Calculated properties

With PBEsol ΔSCF on r²SCAN+rVV10 geometries, we obtain for a surface Zr atom (bonded to 6 O, and to Cl of the adsorbate; 1.3 Å below the adsorbate-free surface's top heavy atom; one of 3 alike) beside intact adsorbed TiCl4 on bare m-ZrO2(-111) surface (coverage 0.75 per nm²) (remark: its lab check passed, but had no case like this; less sure for a transition metal in a compound) a XPS chemical shift of Zr 3d5/2 from the substrate component of 0.06 eV.